Computed values

crystal	case	functional	remark	result
isolated neutral Br–Nb diatomic system	b = 0 trajectory on the lowest electronic state found, as a function of relative translational energy	scalar-relativistic Hartree-Fock	not checked against measurements	minimum approach distance at an energy of 1 eV 1.958 Å; minimum approach distance at an energy of 3 eV 1.872 Å; minimum approach distance at an energy of 10 eV 1.690 Å; minimum approach distance at an energy of 30 eV 1.452 Å; minimum approach distance at an energy of 100 eV 1.156 Å; minimum approach distance at an energy of 300 eV 0.886 Å
isolated neutral N–Mg diatomic system	b = 0 trajectory on the lowest electronic state found, as a function of relative translational energy	scalar-relativistic r2SCAN	not checked against measurements	minimum approach distance at an energy of 1 eV 1.547 Å; minimum approach distance at an energy of 3 eV 1.428 Å; minimum approach distance at an energy of 10 eV 1.212 Å; minimum approach distance at an energy of 30 eV 0.942 Å; minimum approach distance at an energy of 100 eV 0.659 Å; minimum approach distance at an energy of 300 eV 0.464 Å
isolated neutral N–I diatomic system	b = 0 trajectory on the lowest electronic state found, as a function of relative translational energy	scalar-relativistic Hartree-Fock	not checked against measurements	minimum approach distance at an energy of 1 eV 1.745 Å; minimum approach distance at an energy of 3 eV 1.598 Å; minimum approach distance at an energy of 10 eV 1.396 Å; minimum approach distance at an energy of 30 eV 1.187 Å; minimum approach distance at an energy of 100 eV 0.932 Å; minimum approach distance at an energy of 300 eV 0.680 Å
isolated neutral P–Cs diatomic system	b = 0 trajectory on the lowest electronic state found, as a function of relative translational energy	scalar-relativistic r2SCAN	not checked against measurements	minimum approach distance at an energy of 1000 eV 0.577 Å; minimum approach distance at an energy of 3000 eV 0.3864 Å
isolated neutral Si–Hg diatomic system	b = 0 trajectory on the lowest electronic state found, as a function of relative translational energy	scalar-relativistic r2SCAN	not checked against measurements	minimum approach distance at an energy of 1000 eV 0.582 Å; minimum approach distance at an energy of 3000 eV 0.4066 Å
isolated neutral C–Ne diatomic system	b = 0 trajectory on the lowest electronic state found, as a function of relative translational energy	scalar-relativistic ωB97M-V	not checked against measurements	minimum approach distance at an energy of 1000 eV 0.2439 Å; minimum approach distance at an energy of 3000 eV 0.1331 Å
isolated neutral O–Na diatomic system	b = 0 trajectory on the lowest electronic state found, as a function of relative translational energy	scalar-relativistic MP2	not checked against measurements	minimum approach distance at an energy of 3000 eV 0.1641 Å
an isolated pair of neutral P and Ca atoms	lowest electronic state found, head-on collision, by centre-of-mass energy	scalar-relativistic ωB97M-V	not checked against measurements	minimum approach distance at an energy of 1 eV 1.922 Å; minimum approach distance at an energy of 3 eV 1.769 Å; minimum approach distance at an energy of 10 eV 1.504 Å; minimum approach distance at an energy of 30 eV 1.226 Å; minimum approach distance at an energy of 100 eV 0.954 Å; minimum approach distance at an energy of 300 eV 0.685 Å
isolated neutral Be–V diatomic system	b = 0 trajectory on the lowest electronic state found, as a function of relative translational energy	scalar-relativistic ωB97M-V	not checked against measurements	minimum approach distance at an energy of 1000 eV 0.2851 Å; minimum approach distance at an energy of 3000 eV 0.1658 Å
isolated neutral B–Lu diatomic system	b = 0 trajectory on the lowest electronic state found, as a function of relative translational energy	scalar-relativistic LDA	not checked against measurements	minimum approach distance at an energy of 1000 eV 0.4095 Å; minimum approach distance at an energy of 3000 eV 0.2673 Å
isolated neutral He–Mo diatomic system	b = 0 trajectory on the lowest electronic state found, as a function of relative translational energy	scalar-relativistic Hartree-Fock	not checked against measurements	minimum approach distance at an energy of 1 eV 1.887 Å; minimum approach distance at an energy of 3 eV 1.521 Å; minimum approach distance at an energy of 10 eV 1.199 Å; minimum approach distance at an energy of 30 eV 0.918 Å; minimum approach distance at an energy of 100 eV 0.643 Å; minimum approach distance at an energy of 300 eV 0.4448 Å
isolated neutral P–In diatomic system	b = 0 trajectory on the lowest electronic state found, as a function of relative translational energy	scalar-relativistic MP2	not checked against measurements	minimum approach distance at an energy of 1 eV 1.852 Å; minimum approach distance at an energy of 3 eV 1.737 Å; minimum approach distance at an energy of 10 eV 1.541 Å; minimum approach distance at an energy of 30 eV 1.301 Å; minimum approach distance at an energy of 100 eV 1.022 Å; minimum approach distance at an energy of 300 eV 0.795 Å
isolated neutral Ge–Ta diatomic system	b = 0 trajectory on the lowest electronic state found, as a function of relative translational energy	scalar-relativistic PBE0	not checked against measurements	minimum approach distance at an energy of 300 eV 0.887 Å; minimum approach distance at an energy of 1000 eV 0.662 Å; minimum approach distance at an energy of 3000 eV 0.4873 Å
isolated neutral Zn–Os diatomic system	b = 0 trajectory on the lowest electronic state found, as a function of relative translational energy	scalar-relativistic Hartree-Fock	not checked against measurements; lacks spin-orbit coupling, which matters here	minimum approach distance at an energy of 1 eV 2.222 Å; minimum approach distance at an energy of 3 eV 1.964 Å; minimum approach distance at an energy of 10 eV 1.681 Å; minimum approach distance at an energy of 30 eV 1.411 Å; minimum approach distance at an energy of 100 eV 1.115 Å
isolated neutral Ag–Sn diatomic system	b = 0 trajectory on the lowest electronic state found, as a function of relative translational energy	scalar-relativistic LDA	not checked against measurements	minimum approach distance at an energy of 1000 eV 0.715 Å; minimum approach distance at an energy of 3000 eV 0.517 Å
isolated neutral Pb–Bi diatomic system	b = 0 trajectory on the lowest electronic state found, as a function of relative translational energy	scalar-relativistic CCSD(T)	not checked against measurements	minimum approach distance at an energy of 300 eV 1.095 Å
isolated neutral B–Os diatomic system	b = 0 trajectory on the lowest electronic state found, as a function of relative translational energy	scalar-relativistic PBE0	not checked against measurements; lacks spin-orbit coupling, which matters here	minimum approach distance at an energy of 1 eV 1.356 Å; minimum approach distance at an energy of 3 eV 1.307 Å; minimum approach distance at an energy of 10 eV 1.196 Å; minimum approach distance at an energy of 30 eV 1.038 Å; minimum approach distance at an energy of 100 eV 0.818 Å; minimum approach distance at an energy of 300 eV 0.616 Å
homonuclear pair of neutral barium atoms in isolation	b = 0 trajectory on the lowest electronic state found, as a function of relative translational energy	scalar-relativistic ωB97M-V	not checked against measurements	minimum approach distance at an energy of 1000 eV 0.754 Å; minimum approach distance at an energy of 3000 eV 0.539 Å
isolated neutral Mn–Hf diatomic system	b = 0 trajectory on the lowest electronic state found, as a function of relative translational energy	scalar-relativistic ωB97M-V	not checked against measurements	minimum approach distance at an energy of 300 eV 0.833 Å; minimum approach distance at an energy of 1000 eV 0.628 Å; minimum approach distance at an energy of 3000 eV 0.4542 Å
isolated neutral H–O diatomic system	b = 0 trajectory on the lowest electronic state found, as a function of relative translational energy	scalar-relativistic LDA	not checked against measurements	minimum approach distance at an energy of 1000 eV 0.0765 Å
an isolated pair of neutral P and Pd atoms	lowest electronic state found, head-on collision, by centre-of-mass energy	scalar-relativistic MP2	not checked against measurements	minimum approach distance at an energy of 1 eV 1.649 Å; minimum approach distance at an energy of 3 eV 1.577 Å; minimum approach distance at an energy of 10 eV 1.430 Å; minimum approach distance at an energy of 30 eV 1.235 Å; minimum approach distance at an energy of 100 eV 0.999 Å; minimum approach distance at an energy of 300 eV 0.783 Å
an isolated pair of neutral Be atoms	lowest electronic state found, head-on collision, by centre-of-mass energy	scalar-relativistic Hartree-Fock	not checked against measurements	minimum approach distance at an energy of 1000 eV 0.1269 Å; minimum approach distance at an energy of 3000 eV 0.0567 Å
an isolated pair of neutral Mg and Ir atoms	lowest electronic state found, head-on collision, by centre-of-mass energy	scalar-relativistic Hartree-Fock	not checked against measurements	minimum approach distance at an energy of 300 eV 0.780 Å; minimum approach distance at an energy of 1000 eV 0.549 Å; minimum approach distance at an energy of 3000 eV 0.3802 Å
homonuclear pair of neutral vanadium atoms in isolation	b = 0 trajectory on the lowest electronic state found, as a function of relative translational energy	scalar-relativistic Hartree-Fock	not checked against measurements	minimum approach distance at an energy of 10 eV 1.463 Å; minimum approach distance at an energy of 30 eV 1.161 Å; minimum approach distance at an energy of 100 eV 0.896 Å; minimum approach distance at an energy of 300 eV 0.693 Å; minimum approach distance at an energy of 1000 eV 0.501 Å; minimum approach distance at an energy of 3000 eV 0.3347 Å
an isolated pair of neutral Ba and Re atoms	lowest electronic state found, head-on collision, by centre-of-mass energy	scalar-relativistic MP2	not checked against measurements	minimum approach distance at an energy of 300 eV 1.016 Å
an isolated pair of neutral Mo and I atoms	lowest electronic state found, head-on collision, by centre-of-mass energy	scalar-relativistic Hartree-Fock	not checked against measurements	minimum approach distance at an energy of 1000 eV 0.712 Å; minimum approach distance at an energy of 3000 eV 0.510 Å
isolated neutral Sn–Os diatomic system	b = 0 trajectory on the lowest electronic state found, as a function of relative translational energy	scalar-relativistic r2SCAN	not checked against measurements; lacks spin-orbit coupling, which matters here	minimum approach distance at an energy of 1 eV 1.946 Å; minimum approach distance at an energy of 3 eV 1.880 Å; minimum approach distance at an energy of 10 eV 1.731 Å; minimum approach distance at an energy of 30 eV 1.520 Å; minimum approach distance at an energy of 100 eV 1.245 Å
isolated neutral P–I diatomic system	b = 0 trajectory on the lowest electronic state found, as a function of relative translational energy	scalar-relativistic Hartree-Fock	not checked against measurements	minimum approach distance at an energy of 1 eV 1.988 Å; minimum approach distance at an energy of 3 eV 1.871 Å; minimum approach distance at an energy of 10 eV 1.667 Å; minimum approach distance at an energy of 30 eV 1.424 Å; minimum approach distance at an energy of 100 eV 1.107 Å; minimum approach distance at an energy of 300 eV 0.824 Å
isolated neutral Sb–La diatomic system	b = 0 trajectory on the lowest electronic state found, as a function of relative translational energy	scalar-relativistic PBE0	not checked against measurements	minimum approach distance at an energy of 1000 eV 0.743 Å; minimum approach distance at an energy of 3000 eV 0.535 Å
isolated neutral Ni–Kr diatomic system	b = 0 trajectory on the lowest electronic state found, as a function of relative translational energy	scalar-relativistic Hartree-Fock	not checked against measurements	minimum approach distance at an energy of 1000 eV 0.583 Å; minimum approach distance at an energy of 3000 eV 0.4042 Å
isolated neutral Mg–Xe diatomic system	b = 0 trajectory on the lowest electronic state found, as a function of relative translational energy	scalar-relativistic Hartree-Fock	not checked against measurements	minimum approach distance at an energy of 1 eV 2.805 Å; minimum approach distance at an energy of 3 eV 2.269 Å; minimum approach distance at an energy of 10 eV 1.811 Å; minimum approach distance at an energy of 30 eV 1.442 Å; minimum approach distance at an energy of 100 eV 1.059 Å; minimum approach distance at an energy of 300 eV 0.792 Å
isolated neutral F–I diatomic system	b = 0 trajectory on the lowest electronic state found, as a function of relative translational energy	scalar-relativistic LDA	not checked against measurements	minimum approach distance at an energy of 1 eV 1.469 Å; minimum approach distance at an energy of 3 eV 1.420 Å; minimum approach distance at an energy of 10 eV 1.310 Å; minimum approach distance at an energy of 30 eV 1.153 Å; minimum approach distance at an energy of 100 eV 0.939 Å; minimum approach distance at an energy of 300 eV 0.713 Å